First-principles data

P2TeS6 (space group R3) by r2SCAN and r2SCAN+rVV10 → n (E ⊥ c) 3.017, refractive index for light polarized along the c axis 2.274
cesium chromium trichloride (space group C2/c) by r2SCAN+U+rVV10 → Cs-projected ⟨ω_ph⟩ 53 1/cm, Cr-projected ⟨ω_ph⟩ 182 1/cm, Cl-projected ⟨ω_ph⟩ 161 1/cm
bartelkeite (PbFeGe3O7(OH)2·H2O) by r2SCAN+U → RMS atomic displacement (Ge, a axis, 298 K) 0.064 Å, Ge rms displacement from equilibrium along b, ⟨u_b²⟩^(1/2), at 298 K 0.067 Å, Ge c-axis RMS displacement at 298 K 0.072 Å, RMS atomic displacement (O, a axis, 298 K) 0.094 Å, O rms displacement from equilibrium along b, ⟨u_b²⟩^(1/2), at 298 K 0.095 Å, O c-axis RMS displacement at 298 K 0.096 Å
Pt3CaO6 (space group Cmmm) by DFT-r2SCAN → total (electronic + ionic) dielectric constant 15.1
MoLaN3 (space group R3c), at 300 K by DFT-r2SCAN → κ_L,a 5.4 W m-1 K-1, κ_L along b 5.4 W m-1 K-1, lattice thermal conductivity κ_l in the c direction 4.9 W m-1 K-1
ordered MgSe0.5S0.5 (space group I-42d) by DFT-r2SCAN → maximum longitudinal piezoelectric stress coefficient 0.30 C m⁻², highest longitudinal piezoelectric charge constant d 5.2 pC/N, maximum shear piezoelectric coefficient d 9.1 pC/N, abs(d_h) 0.0 pC/N, maximum g_33 over all directions 87.2 mV m/N, largest electromechanical coupling k_t² 1.7 %
strontium carbonate (space group P2_1/m) by DFT-r2SCAN → highest LO frequency of the IR-active modes 1557 1/cm
BaP (space group Pbca) by r2SCAN+rVV10 → Ba-projected ⟨ω_ph⟩ 84 1/cm, P-projected ⟨ω_ph⟩ 215 1/cm
rhombohedral β-copper(I) thiocyanate by DFT-r2SCAN → percent change in lattice parameter a per 1% change in volume 0.48, axial strain ε_c (%) at a volume strain of 1% 0.05
MoN2F5 (space group Immm) by r2SCAN+U+rVV10 → Mo-projected ⟨ω_ph⟩ 266 1/cm, N-projected ⟨ω_ph⟩ 483 1/cm, F-projected ⟨ω_ph⟩ 294 1/cm
Ag2Ga2Se3S (space group C2) by DFT-r2SCAN (remark: signs depend on the cell's orientation) → piezo constant e34 0.09 C m⁻², piezo constant e36 0.15 C m⁻²
ZrTeS2 (space group P2_1/m) by r2SCAN and r2SCAN+rVV10 → total (electronic + ionic) dielectric constant 24.0
Sr2CoRuO6 (space group C2/m), at 600 K by r2SCAN+U → 50% thermal conductivity accumulation frequency at 100 nm grain size 107 1/cm, 90% thermal conductivity accumulation frequency at 100 nm grain size 318 1/cm
VAgCs2S4 (space group Fddd) by r2SCAN+rVV10 → nearest-neighbour V–S distance 2.17 Å, nearest-neighbour Ag–S distance 2.50 Å, nearest-neighbour Cs–S distance 3.46 Å
WCu2O5 (space group C2/m) by DFT-r2SCAN (remark: without LO-TO splitting) → highest-frequency Γ mode without LO–TO splitting 968 1/cm
Zn7CaO8 (space group P3m1) by DFT-r2SCAN → maximum longitudinal piezoelectric stress coefficient 1.35 C m⁻², highest longitudinal piezoelectric charge constant d 16.2 pC/N, maximum shear piezoelectric coefficient d 22.0 pC/N, abs(d_h) 1.2 pC/N, maximum g_33 over all directions 143 mV m/N, largest electromechanical coupling k_t² 10.8 %
IrSbTe (space group P2_13) by DFT-r2SCAN → phonon contribution to the Helmholtz free energy (T = 50 K) 28 meV atom⁻¹, phonon contribution to the Helmholtz free energy (T = 100 K) 25 meV atom⁻¹, phonon contribution to the Helmholtz free energy (T = 200 K) 5 meV atom⁻¹, phonon contribution to the Helmholtz free energy (T = 298 K) -25 meV atom⁻¹, phonon contribution to the Helmholtz free energy (T = 600 K) -162 meV atom⁻¹, phonon contribution to the Helmholtz free energy (T = 1000 K) -404 meV atom⁻¹
ZnCaBaSb2 (space group Cmc2_1), at 600 K by r2SCAN+rVV10 → lattice heat conductivity 0.99 W m-1 K-1, isotopically pure lattice thermal conductivity 0.99 W m-1 K-1, phonon thermal conductivity κ_ph in grains of size 100 nm 0.84 W m-1 K-1, lattice thermal diffusivity (D_lat) 0.75 mm²/s, C_V/V 1.32 MJ/(m³ K), heat-capacity-weighted anharmonic linewidth-to-frequency ratio in percent 3.9
Dy2Zn(SO4)2(TeO3)2 (space group P-1) by DFT-r2SCAN → specific heat c_v at 298 K 0.397 kJ/(kg K)
AuIrF6 (space group P-1) by r2SCAN and HSE06 → ν of the strongest IR band 554 1/cm, infrared intensity I_IR of the strongest IR-active phonon 625 km/mol, total infrared intensity 1637 km/mol, highest LO frequency of the IR-active modes 654 1/cm
Ag2SrSeS (space group I4cm) by r2SCAN+rVV10 (remark: has imaginary modes) → wavenumber of the most imaginary phonon mode -42 1/cm, upper limit of the phonon spectrum 241 1/cm, ω_LO,max at Γ 241 1/cm
Ba2Ca2BiPO (space group I4mm), at 300 K by r2SCAN+rVV10 → median phonon MFP for thermal transport 36 nm, median speed of heat-carrying phonons 2.1 km/s, median heat-carrier lifetime 17 ps
rhenium dioxide trifluoride (space group P2_1/c) by r2SCAN+rVV10 → RMS atomic displacement (F, a axis, 298 K) 0.136 Å, F rms displacement from equilibrium along b, ⟨u_b²⟩^(1/2), at 298 K 0.143 Å, F c-axis RMS displacement at 298 K 0.140 Å
Al3NdPb2O8 (space group Pn-3m) by DFT-r2SCAN → total (electronic + ionic) dielectric constant 13.8
TiGeSi (space group Cmcm) by DFT-r2SCAN → ħΩ_p 3.0 eV, root-mean-square Fermi velocity 0.48 ×10⁶ m/s, N(E_F) for both spins 0.24 per eV per atom, electron–phonon coupling constant λ 0.18, transport e-ph coupling strength (λ_tr) 0.18, phonon energy at which the cumulative transport electron-phonon coupling reaches half its total 34 meV
magnesium antimonate (space group P4_2/mnm) by DFT-r2SCAN → percent change in lattice parameter a per 1% change in volume 0.39, axial strain ε_c (%) at a volume strain of 1% 0.23
Li6WN4 (space group P42/nmc), holes by HSE06+SOC → peak τ-scaled power factor σS²/τ at room temperature under the constraint abs(S) ≥ 100 μV K⁻¹ 10 ×10¹⁰ W/(m K² s)
AuSbO4 (space group Cc), at 600 K by DFT-r2SCAN → size of cubic forces relative to harmonic forces in per cent for classical thermal motion 20, percentage of the inverse lifetime of heat-carrying phonons due to four-phonon collisions 27, tunnelling contribution as a percentage of thermal conductivity 11
Ti4CaO9 (space group P4/n) by DFT-r2SCAN → phonon contribution to the Helmholtz free energy (T = 50 K) 74 meV atom⁻¹, phonon contribution to the Helmholtz free energy (T = 100 K) 73 meV atom⁻¹, phonon contribution to the Helmholtz free energy (T = 200 K) 65 meV atom⁻¹, phonon contribution to the Helmholtz free energy (T = 298 K) 50 meV atom⁻¹, phonon contribution to the Helmholtz free energy (T = 600 K) -29 meV atom⁻¹, phonon contribution to the Helmholtz free energy (T = 1000 K) -189 meV atom⁻¹
Ti2ZnSrO6 (space group C2/c) by DFT-r2SCAN → total (electronic + ionic) dielectric constant 12.5
SnK4Te2Se2 (space group Pnma) by r2SCAN+rVV10 → upper limit of the phonon spectrum 258 1/cm, ω_LO,max at Γ 258 1/cm, phonon band center 104 1/cm, Debye temperature from the first moment of the phonon density of states 199 K, largest frequency gap in the phonon band structure 35 1/cm, zero-point energy 19.3 meV atom⁻¹
InMg2SbN4 (space group Pmn2_1), at 600 K by DFT-r2SCAN → 50% thermal conductivity accumulation frequency at 100 nm grain size 94 1/cm, 90% thermal conductivity accumulation frequency at 100 nm grain size 255 1/cm